Calculated properties

* α-cristobalite SiO<sub>2</sub>(101) with a single-silanol density of 4.9 nm⁻², reaction O-Zr(C5H5)(NMe2)2* + H2 → O-ZrH(C5H5)(NMe2)* + HNMe2 (co-reactant's ligand exchange; following O-H* + ZrCp(NMe2)3 → O-Zr(C5H5)(NMe2)2* + HNMe2; the grafted Zr is bonded to one O of the surface), cell area 1.63 nm²: r2SCAN+rVV10 (remark: other bonds change too) ΔE<sub>ZPE</sub> of reaction, separated products minus separated reactants 0.20 eV
* F-terminated Si(100)-(2×1) (one F per dimer atom), etch step (*Si)2(*SiF)SiF → the surface without it + SiF2(g) (SiF2 leaving, with its neighbour's F; doped with As; As in place of a subsurface Si, two bonds from the site), cell area 1.18 nm²: r2SCAN+rVV10 (remark: a state is metallic, and so sensitive to the k-mesh; for the first to leave a perfect terrace; for very heavy doping, and the dopant's effect is uncertain by about 0.1 eV) ZPE correction to ΔE to the separated products -0.14 eV
* non-crystalline TiO<sub>2</sub>, reaction Ti-O + HBr → Ti-Br + H-O of one molecule with one Ti-O bond, for one 1.92 Å Ti–O bond chosen for its low-energy transition state, attacked Ti coordinated by 5 O, leaving O by 3 Ti, Ti–O–Ti angles 101° and 131° to that bond: r2SCAN+rVV10 (remark: a learned potential made the glass; other bonds change too; the molecule falls apart with no barrier; the attacked bond doesn't fully break) change in zero-point energy on reaction (from the free molecule and the empty glass) 0.16 eV
* Si(110) surface with its remaining dangling bonds terminated by H, reaction F* + H* → HF(g) (recombinative desorption) at two top atoms that face each other across a trough (Si-F and Ge-H), 1.25 nm² supercell: r2SCAN+rVV10 ΔE<sub>ZPE</sub> of the reaction, with the products at infinite separation -0.03 eV
* non-crystalline HfSiO<sub>4</sub>, reaction Si-O + CH3OH → Si-OCH3 + H-O of one molecule with one Si-O bond, one bond selected for low E<sub>TS</sub>, r = 1.6 Å, CN(attacked Si) = 4 O, CN(leaving O) = 2 Si, θ(Si–O–Si) = 130°: r2SCAN+rVV10 (remark: a learned potential made the glass; the molecule splits at another bond first; the attacked bond doesn't fully break) change in zero-point energy on reaction (from the free molecule and the empty glass) 0.11 eV
* NH<sub>2</sub>/NH-terminated a-Si<sub>3</sub>N<sub>4</sub> (4.3 NH<sub>2</sub> nm⁻², 4.3 NH nm⁻²), etch step (*N)3Si(NH2) + HF(g) → (*N)3SiF + NH3(g) (HF replacing NH2, with a neighbouring group of the surface as the proton's relay), four-coordinate Si site, Si-N = 1.72/1.75/1.77/1.77 Å in the initial state, 1.72 Å bond dissociates, 1.16 nm² periodic cell: r2SCAN+rVV10 (remark: its edge-sharing tetrahedra may be unusually reactive; one patch of a glass that a learned potential made; one site of one small amorphous model; the surface is metastable, as it has a lower form) zero-point vibrational energy (ZPVE) correction to the reaction energy, with reactants and products at infinite separation 0.04 eV